Computed values

formula & system & method & result \\
\hline
gaseous CH2C≡CH⁻ & singlet, anion of: propargyl radical & ωB97X-D3(BJ) & Hirshfeld charge on the CH2 group -0.34 e; Hirshfeld charge on the C atom that bears no H -0.19 e; Hirshfeld charge on the CH group -0.47 e \\
gaseous iBu⁻ & singlet, anion of: isobutyl radical & ωB97X-D3(BJ) & Hirshfeld charge on the CH2 group -0.63 e; Hirshfeld charge on the CH group -0.15 e; Hirshfeld charge on each CH3 group -0.11 e \\
gaseous styrene⁺ & doublet, cation of: styrene & ωB97X-D3(BJ) & Hirshfeld charge on the CH2 group 0.26 e; least positive Hirshfeld charge on one CH group 0.09 e; most positive Hirshfeld charge on one CH group 0.17 e; Hirshfeld charge on the C atom that bears no H 0.06 e; Hirshfeld spin population on the CH2 group 0.41; lowest Hirshfeld spin population on one CH group -0.01 \\
gaseous CH2NMe2 & name: dimethylaminomethyl radical & ωB97X-D3(BJ) & Hirshfeld charge on the CH2 group -0.05 e; Hirshfeld charge on the N atom -0.13 e; Hirshfeld charge on each CH3 group 0.09 e; Hirshfeld spin population on the CH2 group 0.69; Hirshfeld spin population on the N atom 0.23; Hirshfeld spin population on each CH3 group 0.04 \\